{"compound": "reaction Rh(acac)(CO)2* → Rh(CH3C(O)CHC(CH2)O)(CO)2* + H* on Rh(111) precovered with 10.2 H per nm²", "system": "1.57 nm² cell, acac: acetylacetonate", "method": "rev-vdW-DF2", "C-H distance in the transition state (breaking bond) [Å]": 1.43, "magnitude of the transition state's imaginary frequency (rigid slab) [cm-1]": 728, "net Bader charge on the adsorbate in the transition state [e]": -0.30, "zero-point correction to the forward barrier [eV]": -0.16}
{"compound": "the reaction cyclo[CH(O)CH2CH2CHCHCH]* + O* → cyclo[CH(O)CH2CHCHCHCH]* + OH* on Mo(110)", "method": "rev-vdW-DF2", "C-H distance in the transition state (breaking bond) [Å]": 1.55, "H-O distance in the transition state (forming bond) [Å]": 1.17, "magnitude of the transition state's imaginary frequency (rigid slab) [cm-1]": 1174, "net Bader charge on the adsorbate in the transition state [e]": -2.33, "zero-point correction to the forward barrier [eV]": -0.13}
{"compound": "cyclo[CCCH2CH2CCHCH2CH](ads) + O(ads) → cyclo[CCCH2CHCCHCH2CH](ads) + OH(ads) on Ir(111)", "method": "rev-vdW-DF2", "remark": "the barrier may be too low, as DFT didn't follow the whole path", "C-H distance in the transition state (breaking bond) [Å]": 1.54, "H-O distance in the transition state (forming bond) [Å]": 1.11, "magnitude of the transition state's imaginary frequency (rigid slab) [cm-1]": 783, "net Bader charge on the adsorbate in the transition state [e]": -1.04, "zero-point correction to the forward barrier [eV]": -0.18}
{"compound": "CH2NH2* → CHNH2* + H* on the Al-terminated θ-CuAl2(001) surface", "method": "rev-vdW-DF2", "C-H distance in the transition state (breaking bond) [Å]": 1.62, "magnitude of the transition state's imaginary frequency (rigid slab) [cm-1]": 1168, "net Bader charge on the adsorbate in the transition state [e]": -1.49, "zero-point correction to the forward barrier [eV]": -0.18}
{"compound": "*CH3CH2CHCH2 → *CH3CHCHCH2 + *H over Ru(0001)", "method": "rev-vdW-DF2", "C-H distance in the transition state (breaking bond) [Å]": 1.43, "magnitude of the transition state's imaginary frequency (rigid slab) [cm-1]": 735, "net Bader charge on the adsorbate in the transition state [e]": -0.25, "zero-point correction to the forward barrier [eV]": -0.10}
{"compound": "reaction W((CH3)3CN)2(N(CH3)2)2* + O* → W((CH3)3CN)2(CH3NCH2)(N(CH3)2)* + OH* on W(110)", "method": "rev-vdW-DF2", "C-H distance in the transition state (breaking bond) [Å]": 1.52, "H-O distance in the transition state (forming bond) [Å]": 1.21, "magnitude of the transition state's imaginary frequency (rigid slab) [cm-1]": 1253, "net Bader charge on the adsorbate in the transition state [e]": -2.53, "zero-point correction to the forward barrier [eV]": -0.13}
{"compound": "the reaction CpH* → (Cp)* + H* on Si-terminated NbSi2(10-12)", "method": "rev-vdW-DF2", "remark": "the surface itself rearranges", "C-H distance in the transition state (breaking bond) [Å]": 1.43, "magnitude of the transition state's imaginary frequency (rigid slab) [cm-1]": 776, "net Bader charge on the adsorbate in the transition state [e]": -0.74, "zero-point correction to the forward barrier [eV]": -0.16}
{"compound": "cyclo[CH(CH2CH3)CH2CH2CH2CH2]* → cyclo[C(CH2CH3)CH2CH2CH2CH2]* + H* on the Si-terminated (111) surface of CoSi2", "method": "rev-vdW-DF2", "C-H distance in the transition state (breaking bond) [Å]": 1.64, "magnitude of the transition state's imaginary frequency (rigid slab) [cm-1]": 1108, "net Bader charge on the adsorbate in the transition state [e]": -0.27, "zero-point correction to the forward barrier [eV]": -0.16}